With optB86b-vdW, we obtain for Ga4Al2N5As (space group P3m1, No. 156) a D(E) averaged from about 0.4 eV below to about 0.4 eV above EF of 0.099 states/eV per atom.

With PBEsol+SOC, we obtain for Ru5Co4Ni (space group P4/m, No. 83) a D(E) averaged from about 0.4 eV below to about 0.4 eV above EF of 1.356 states/eV per atom, a max. atomic spin moment ms of 0.742 Bohr magnetons and a maximum absolute site-resolved orbital moment m_orb of 0.028 Bohr magnetons.

With HSE, we obtain for a (0 1 0)-oriented surface of Fe2Pt3 (space group Fdd2, No. 43) (film thickness 6.5 Å) a calculated VBM–CBM gap of 0.00 eV.

Calculations on PdIn (space group P213, No. 198) with r²SCAN-L (remark: doubtful) yield a D(E) averaged from about 0.2 eV below to about 0.2 eV above EF of 0.286 states/eV per atom.

Calculations on LaRuIrP2 (space group I-4m2, No. 119) with r²SCAN yield an a of 3.971 Å, a lattice parameter c of 11.44 Å, a density ρ of 9.103 g/cm^3, a mean nearest-neighbour distance of 2.517 Å and a mean nearest-neighbour (NN) distance of phosphorus for a coordination number of 4 of 2.334 Å.

With SCAN+rVV10, we obtain for a neutral Rh vacancy in Zr6RhSn (space group Pm-3) (32-atom cell) a D(E) averaged from about 0.4 eV below to about 0.4 eV above EF of 1.071 states/eV per atom.

With optPBE-vdW, we obtain for a (1 0 0)-oriented surface of RhCo2 (space group P4/nmm, No. 129) (film thickness 5.2 Å) a magnetic moment of 1.39 μB/atom.

Calculations on calcium orthostannate (space group Pbam, No. 55) with LDA (remark: doubtful: it includes the strain energy of another functional's geometry) yield a heat of formation of -2.94 eV per atom.

With GGA-PBEsol, we obtain for V5Ru2Fe (space group I4/mmm, No. 139) a D(E) averaged from about 0.2 eV below to about 0.2 eV above EF of 0.843 states/eV per atom, a Voigt–Reuss–Hill shear modulus of 106.2 GPa, an aggregate Young's modulus Y (VRH) of 280.0 GPa, an elastic stiffness constant C11 of 391.0 GPa, an elastic stiffness constant C12 of 202.6 GPa and an elastic stiffness constant C13 of 166.1 GPa.

With GGA-PBEsol, we obtain for a (010) surface slab of ordered Mg0.5Cd0.5S (roughly 13 Å in thickness, outermost Mg sites occupied by Zn) a mean nearest-neighbour distance of 2.545 Å, a thickness between the outermost atoms of 10.66 Å and a distance from a substituent to the closest unsubstituted atom of the slab of 2.376 Å.

Calculations on the (11-20) surface of Ti4SnC2P (space group P-6m2) (7.9 Å film) with HSE (remark: doubtful: it includes the strain energy of another functional's geometry) yield a surface energy per unit area of 2.31 J m⁻².

With GGA-PBEsol, we obtain for a Cd_Mg center (site 3 of 3) in Mg2ZrPt3 (space group P-3m1, No. 164) (substituted fraction x = 1/12) a D(E) averaged from about 0.4 eV below to about 0.4 eV above EF of 0.490 states/eV per atom.